Computed values

Task: estimate the LDA result for an Al3 Ca3 Sn2 Zn1(10-10) slab [P-62m, hexagonal] (18.8 Å thick) (remark: doubtful: it includes the strain energy of another functional's geometry).
Answer: surface energy 0.9 J/m²

Q: What does HSE06 give for a La6 N1 O5(010) slab [C2/m, monoclinic] (10.9 Å thick)?
A: The calculated band gap is 0.0 eV.

Q: What does vdW-DF3-opt1 give for Pd2 Pt1 Te6 [P-3m1, trigonal]?
A: The density of states within about 0.4 eV of the Fermi level is 0.463 states/eV per atom.

Q: What does r2SCAN give for Fe substituting for Mn in MnPd2In [Fm-3m] (1 in 8) (remark: doubtful: the run may have ended in a false, metastable or unconverged electronic or spin state)?
A: The density of states within about 0.4 eV of the Fermi level is 0.442 states/eV per atom and the spin polarisation near the Fermi level is -21.88 %.

Task: estimate the OFR2 result for neutral V_Nb (next to 1 C and 5 N) in C1 N1 Nb1 Ti1 [P4mm, tetragonal] (32-atom supercell, elemental reference states) (remark: doubtful: it includes the strain energy of another functional's geometry).
Answer: defect formation energy 2.5 eV

Q: What does HSE06 give for Nb_Zr (14-fold site) in Sb4 Zr3 [I4/mmm, tetragonal] (1 of 15 replaced)?
A: The density of states within about 0.4 eV of the Fermi level is 0.420 states/eV per atom.

Q: What does HSE06 give for the (001) surface of HfPtGe [Pnma] (7.6 Å film)?
A: The surface energy is 2.2 J/m².

Task: estimate the PBEsol result for the (010) surface of TlHgCl3 [Pnma] (6.4 Å film).
Answer: mean distance to the nearest neighbour 2.581 Å, distance between the film's outermost nuclei 6.090 Å and shortest distance between two atoms 2.322 Å